{"compound": "Ca3Mg7Ag2", "space_group": "R-3m", "method": "r2SCAN meta-GGA", "colour CIELAB (L*)": 90, "colour CIELAB (a*)": 3, "colour CIELAB (b*)": 8, "colour CIELAB (C*)": 8}
{"compound": "B4 Ca2 Ir2 Rh3", "space_group": "#69", "method": "r2SCAN meta-GGA", "colour CIELAB (L*)": 75, "colour CIELAB (a*)": 0.00, "colour CIELAB (b*)": 4, "colour CIELAB (C*)": 4}
{"compound": "Mn3 V1 Zr2", "space_group": "#166", "method": "r2SCAN meta-GGA", "colour CIELAB (L*)": 78, "colour CIELAB (a*)": 0.00, "colour CIELAB (b*)": -1, "colour CIELAB (C*)": 2}
{"compound": "Ti1 W2", "space_group": "#139", "method": "r2SCAN meta-GGA", "colour CIELAB (L*)": 79, "colour CIELAB (a*)": 1, "colour CIELAB (b*)": 1, "colour CIELAB (C*)": 1}
{"compound": "Mo1 Rh6 V1", "space_group": "#123", "method": "r2SCAN meta-GGA", "colour CIELAB (L*)": 90, "colour CIELAB (a*)": -2, "colour CIELAB (b*)": 1, "colour CIELAB (C*)": 2}
{"compound": "As1 La1 Rh2 Sn1", "space_group": "#129", "method": "r2SCAN meta-GGA", "colour CIELAB (L*)": 73, "colour CIELAB (a*)": -3, "colour CIELAB (b*)": 3, "colour CIELAB (C*)": 4}
{"compound": "Hf3Re2Tl", "space_group": "P4/mmm", "method": "r2SCAN meta-GGA", "colour CIELAB (L*)": 78, "colour CIELAB (a*)": -2, "colour CIELAB (b*)": -2, "colour CIELAB (C*)": 3}
{"compound": "Fe5 Sc1 Ti4", "space_group": "#123", "method": "r2SCAN meta-GGA", "colour CIELAB (L*)": 81, "colour CIELAB (a*)": 2, "colour CIELAB (b*)": -1, "colour CIELAB (C*)": 2}
{"compound": "Au5 Zn2", "space_group": "#15", "method": "r2SCAN meta-GGA", "colour CIELAB (L*)": 92, "colour CIELAB (a*)": -3, "colour CIELAB (b*)": 17, "colour CIELAB (C*)": 17}
{"compound": "Ba1 Ca1 Mg2 Ni1", "space_group": "#123", "method": "r2SCAN meta-GGA", "colour CIELAB (L*)": 77, "colour CIELAB (a*)": -2, "colour CIELAB (b*)": 2, "colour CIELAB (C*)": 3}
{"compound": "As2 Sc6 Se3 Te1", "space_group": "#12", "method": "r2SCAN meta-GGA", "colour CIELAB (L*)": 55, "colour CIELAB (a*)": -3, "colour CIELAB (b*)": -8, "colour CIELAB (C*)": 9}
{"compound": "Ca2ZrIr4Ga3", "space_group": "P-4m2", "method": "r2SCAN meta-GGA", "colour CIELAB (L*)": 76, "colour CIELAB (a*)": 3, "colour CIELAB (b*)": 7, "colour CIELAB (C*)": 7}